First-principles data

crystal & system & functional & remark & result \\
\hline
antiparallel bilayer of ZrS2 on H-MoTe2 in AbA CbA stacking & stacking listed bottom to top, anions in uppercase, layers strained to a common in-plane lattice constant & rev-vdW-DF2 & not checked against measurements; rough, as the gap is nearly or fully closed & out-of-plane potential difference (top minus bottom, in vacuum) -467.6 mV; frequency of the shearing vibration between rigid layers 20.1 cm-1; interlayer breathing frequency ωLB in the rigid-layer model 34.9 cm-1 \\
a parallel bilayer of MoSe2 on WSe2 in AbA AbA stacking & sites lettered from the bottom, anions in capitals, strained to a common lattice & optB86b-vdW & not checked against measurements & out-of-plane potential difference (top minus bottom, in vacuum) -19.1 mV \\
MoSSe/MoSe2 heterobilayer with AbA CaC stacking (MoSSe on top, S-Mo-Se from bottom to top) & stacking listed bottom to top, anions in uppercase, layers strained to a common in-plane lattice constant & rev-vdW-DF2 & not checked against measurements & out-of-plane potential difference (top minus bottom, in vacuum) 684.0 mV; frequency of the shearing vibration between rigid layers 18.0 cm-1; interlayer breathing frequency ωLB in the rigid-layer model 31.7 cm-1 \\
4-layer stack of H-MoTe2 in AbA BcB AbA BcB stacking & site order: bottom to top, uppercase = anion & HSE06-D3(BJ) on r2SCAN+rVV10 geometries & not checked against measurements & out-of-plane potential difference (top minus bottom, in vacuum) -51.6 mV; out-of-plane polarization P_2D (positive upward) -0.457 pC/m \\
a bilayer of H-MoSTe (S-Mo-Te from the bottom) on MoSe2 in AbA CbC stacking & sites lettered from the bottom, anions in capitals, strained to a common lattice & HSE06-D3(BJ) on r2SCAN+rVV10 geometries & not checked against measurements & out-of-plane potential difference (top minus bottom, in vacuum) 1508.7 mV \\
stack of MoS2, MoS2 and WS2 (bottom to top) in AbA BcB CbC stacking & stacking listed bottom to top, anions in uppercase, layers strained to a common in-plane lattice constant & HSE06-D3(BJ) on r2SCAN+rVV10 geometries & not checked against measurements & out-of-plane potential difference (top minus bottom, in vacuum) -27.3 mV; out-of-plane polarization P_2D (positive upward) -0.242 pC/m \\
a parallel bilayer of GaS in AbbA BccB stacking & sites lettered from the bottom, anions in capitals & rev-vdW-DF2 & not checked against measurements & out-of-plane potential difference (top minus bottom, in vacuum) -16.4 mV; frequency of the shearing vibration between rigid layers 16.2 cm-1; interlayer breathing frequency ωLB in the rigid-layer model 30.3 cm-1; mean on-site electrostatic potential of the top layer with respect to that of the bottom layer -16.5 mV \\
bilayer of WSSe (S-W-Se from the bottom) in AbA BaB stacking & site order: bottom to top, uppercase = anion & r2SCAN+rVV10 & not checked against measurements & out-of-plane potential difference (top minus bottom, in vacuum) 1368.5 mV; 2D electron density lost by the bottom layer to the top layer 1.96 ×10¹² cm⁻² \\
a parallel bilayer of WSe2 in AbA BcB stacking & at +1% biaxial strain, sites lettered from the bottom, anions in capitals & optB86b-vdW & not checked against measurements & out-of-plane potential difference (top minus bottom, in vacuum) -54.5 mV; frequency of the shearing vibration between rigid layers 14.9 cm-1; interlayer breathing frequency ωLB in the rigid-layer model 25.2 cm-1; energy spacing between the highest and second-highest valence bands at K 62 meV; mean on-site electrostatic potential of the top layer with respect to that of the bottom layer -53.0 mV \\
bilayer of WSSe (Se-W-S from the bottom) on MoSSe (Se-Mo-S from the bottom) midway between AbA BaB and AbA CbC stacking & stacking listed bottom to top, anions in uppercase, layers strained to a common in-plane lattice constant & optB86b-vdW & not checked against measurements & out-of-plane potential difference (top minus bottom, in vacuum) -1350.1 mV \\
bilayer of α-In2Se3-type Ga2Se3 (fourfold side down) in AbBcA CbBaC stacking & site order: bottom to top, uppercase = anion & HSE06-D3(BJ) on r2SCAN+rVV10 geometries & not checked against measurements & out-of-plane potential difference (top minus bottom, in vacuum) -2635.7 mV \\
3-layer stack of BN in Ab Ca Ac stacking & site order: bottom to top, uppercase = anion & HSE06-D3(BJ) on r2SCAN+rVV10 geometries & not checked against measurements & out-of-plane potential difference (top minus bottom, in vacuum) -113.3 mV; out-of-plane polarization P_2D (positive upward) -1.003 pC/m \\
an antiparallel bilayer of SnSe2 in AbC AcB stacking & under a vertical pressure of 4 GPa, sites lettered from the bottom, anions in capitals & rev-vdW-DF2 & not checked against measurements & out-of-plane potential difference (top minus bottom, in vacuum) 55.6 mV; frequency of the shearing vibration between rigid layers 29.9 cm-1; interlayer breathing frequency ωLB in the rigid-layer model 48.3 cm-1; mean on-site electrostatic potential of the top layer with respect to that of the bottom layer 62.5 mV \\
bilayer of MoSSe (S-Mo-Se from the bottom) midway between AbA BcB and AbA CaC stacking & site order: bottom to top, uppercase = anion & HSE06-D3(BJ) on r2SCAN+rVV10 geometries & not checked against measurements & out-of-plane potential difference (top minus bottom, in vacuum) 1500.5 mV \\
R-type (parallel) bilayer InSe with the stacking sequence AbbA BccB & site order: bottom to top, uppercase = anion & rev-vdW-DF2 in Quantum ESPRESSO on VASP's geometries & not checked against measurements & out-of-plane potential difference (top minus bottom, in vacuum) -8.8 mV \\
bilayer of H-WSTe (S-W-Te from the bottom) on WSe2 in AbA BcB stacking & stacking listed bottom to top, anions in uppercase, layers strained to a common in-plane lattice constant & HSE06-D3(BJ) on r2SCAN+rVV10 geometries & not checked against measurements & out-of-plane potential difference (top minus bottom, in vacuum) 1410.9 mV \\